With HSE06 + SOC, we obtain for In0.4375Al0.5625As0.8125P0.1875/InP on InP(001) an electron barrier from In0.4375Al0.5625As0.8125P0.1875 into InP of -0.374 eV, a hole barrier from In0.4375Al0.5625As0.8125P0.1875 into InP of 0.130 eV, a calculated band gap Eg of In0.4375Al0.5625As0.8125P0.1875 of 1.629 eV and a calculated band gap Eg of InP of 1.384 eV.

With a dielectric-dependent hybrid + SOC, we obtain for Sr0.5Pb0.5Zr0.75Ti0.25O3/Ba0.5Pb0.5SnO3 on Sr0.5Pb0.5Zr0.75Ti0.25O3(001) (remark: this method failed a lab check: barrier for electrons) an electron barrier from Sr0.5Pb0.5Zr0.75Ti0.25O3 into Ba0.5Pb0.5SnO3 of -1.282 eV.

Calculations on the interface of In0.875Ga0.125As with MgSe0.9375Te0.0625 (substrate: GaSb(110)) with HSE06 + SOC (remark: this method failed a lab check: barrier for electrons) yield an electron barrier from In0.875Ga0.125As into MgSe0.9375Te0.0625 of 1.293 eV.

With a dielectric-dependent hybrid + SOC, we obtain for the interface of β-Al1.5In0.25Ga0.25O3 with β-Al0.75Ga1.25O3 (substrate: β-Ga2O3(−201)) an electron barrier from β-Al1.5In0.25Ga0.25O3 into β-Al0.75Ga1.25O3 of -0.444 eV, a calculated band gap Eg of β-Al1.5In0.25Ga0.25O3 of 6.254 eV and a calculated band gap Eg of β-Al0.75Ga1.25O3 of 5.731 eV.